compound & functional & remark & decadic logarithm of the forward rate coefficient in s⁻¹ at 200 °C & decadic logarithm of the forward rate coefficient in s⁻¹ at 300 °C & decadic logarithm of the forward rate coefficient in s⁻¹ at 400 °C & log₁₀(k_−1/s⁻¹), reverse step, per site with θ = 1 for each reacting adsorbate, T = 300 °C \\
\hline
the reaction CH3CH2CH2CH2* → CH3CH2CHCH2* + H* on Ru(10-15) & harmonic transition-state theory on optB88-vdW//rev-vdW-DF2 & the same calculation in rev-vdW-DF2 missed its lab check on barriers & 12.8 & 12.9 & 13.0 & 6.9 \\